Computed values

formula & space group & method & result \\
\hline
Sr$_2$Ag$_3$In$_4$Sn & P-4m2, No. 115 & r²SCAN & EFG V$_{zz}$ (Sr) 2.82 ×10²¹ V/m²; EFG asymmetry parameter η at the Sr site 0.61; magnitude of C$_Q$(Sr) 20.8 MHz; maximum strontium nuclear quadrupole resonance (NQR) frequency 3.36 MHz; EFG V$_{zz}$ (Sn) -6.75 ×10²¹ V/m²; EFG asymmetry parameter η at the Sn site 0.00 \\
HfTi$_6$Sn & Amm2, No. 38 & r²SCAN & EFG V$_{zz}$ (Hf) -15.3 ×10²¹ V/m²; EFG asymmetry parameter η at the Hf site 0.68; magnitude of C$_Q$(Hf) 1244 MHz; maximum hafnium nuclear quadrupole resonance (NQR) frequency 253 MHz; EFG V$_{zz}$ (Sn) -5.03 ×10²¹ V/m²; EFG asymmetry parameter η at the Sn site 0.72 \\
TlMnCl3 & Pnma & r2SCAN+U & EFG V$_{zz}$ (Tl) 3.65 ×10²¹ V/m²; EFG asymmetry parameter η at the Tl site 0.70; EFG V$_{zz}$ (Mn) 0.171 ×10²¹ V/m²; EFG asymmetry parameter η at the Mn site 0.29; magnitude of C$_Q$(Mn) 1.37 MHz; maximum manganese nuclear quadrupole resonance (NQR) frequency 0.403 MHz \\
Hg$_2$CrTa$_2$Se$_6$ & C2/m, No. 12 & r2SCAN+rVV10 & EFG V$_{zz}$ (Cr) -2.79 ×10²¹ V/m²; EFG asymmetry parameter η at the Cr site 0.00; magnitude of C$_Q$(Cr) 10.1 MHz; maximum chromium nuclear quadrupole resonance (NQR) frequency 5.07 MHz; EFG V$_{zz}$ (Ta) -12.7 ×10²¹ V/m²; EFG asymmetry parameter η at the Ta site 0.03 \\